{"compound": "GaPd2Ti2Sb", "space_group": "Ama2", "method": "HSE06", "E − E(I-42d ordering) [meV per atom]": -2.177}
{"compound": "ZnMgSe2", "space_group": "Pmn21", "method": "HSE06", "E − E(I-42d ordering) [meV per atom]": -0.122}
{"compound": "Mg2STe", "space_group": "P1", "method": "PBEsol", "E − E(I-42d ordering) [meV per atom]": 18.18}
{"compound": "LiAlO2 (lithium aluminium oxide)", "space_group": "Aem2", "method": "rigid-ion Morse (force field)", "E − E(I-42d ordering) [meV per atom]": 62.08}
{"compound": "NiGaSe2", "space_group": "Amm2", "method": "SOGGA", "remark": "doubtful: it includes the strain energy of another functional's geometry", "E − E(I-42d ordering) [meV per atom]": 11.10}
{"compound": "AgGaSe2", "space_group": "Ama2", "method": "HSE06", "remark": "doubtful: it includes the strain energy of another functional's geometry", "E − E(I-42d ordering) [meV per atom]": 81.44}
{"compound": "CuAlS2 (copper aluminium disulphide)", "space_group": "P1", "method": "LDA", "remark": "doubtful: it includes the strain energy of another functional's geometry", "E − E(I-42d ordering) [meV per atom]": 55.42}
{"compound": "AgAlSe2", "space_group": "Cm", "method": "PET-OMat-S (machine-learned potential)", "E − E(I-42d ordering) [meV per atom]": 157.1}
{"compound": "AgInTe2", "space_group": "P-4m2", "method": "HSE06", "remark": "doubtful: it includes the strain energy of another functional's geometry", "E − E(I-42d ordering) [meV per atom]": 10.30}
{"compound": "In2SnSe", "space_group": "Pmm2", "method": "BEEF-vdW", "remark": "doubtful: it includes the strain energy of another functional's geometry", "E − E(I-42d ordering) [meV per atom]": 31.82}
{"compound": "Ga2AsSb", "space_group": "Aem2", "method": "r²SCAN", "E − E(I-42d ordering) [meV per atom]": 2.457}
{"compound": "CuGeP2", "space_group": "Cm", "method": "BEEF-vdW", "remark": "doubtful: it includes the strain energy of another functional's geometry", "E − E(I-42d ordering) [meV per atom]": 12.83}
{"compound": "AgAlS2", "space_group": "Aem2", "method": "PBEsol+D3(BJ)", "remark": "doubtful: it includes the strain energy of another functional's geometry", "E − E(I-42d ordering) [meV per atom]": 64.65}
{"compound": "HgSnAs2", "space_group": "Cm", "method": "WC", "remark": "doubtful: it includes the strain energy of another functional's geometry", "E − E(I-42d ordering) [meV per atom]": 43.85}
{"compound": "BeSiSb2", "space_group": "Amm2", "method": "r²SCAN", "E − E(I-42d ordering) [meV per atom]": 60.40}
{"compound": "SnCdSb2", "space_group": "Pmm2", "method": "PET-OMat-S (machine-learned potential)", "E − E(I-42d ordering) [meV per atom]": 10.22}